DFT results

[PET-OMat-S (machine-learned potential)] Sc3TlC in Pm-3m: formation enthalpy = -0.65 eV atom⁻¹
[PBEsol] cubic SnU in Pm-3m, no. 221: formation enthalpy = 0.27 eV atom⁻¹
[PBEsol] tetragonal LiCoLa2C in P4/mmm, no. 123: formation enthalpy = -0.12 eV atom⁻¹
[PET-MAD-S 1.6 (machine-learned potential)] Cs2RbBiF6 in Fm-3m: formation enthalpy = -2.85 eV atom⁻¹
[PBEsol] hexagonal GaAlHf6P in P-6, no. 174: formation enthalpy = -0.63 eV atom⁻¹
[RPA@r2SCAN] rhombohedral Ga2MgSiO6 in R3, no. 146: formation enthalpy = -2.55 eV atom⁻¹
[RPA@r2SCAN] PdIn2 in Fm-3m: formation enthalpy = -0.45 eV atom⁻¹
[r²SCAN] TlLiZnS2 in I-4m2: formation enthalpy = -0.95 eV atom⁻¹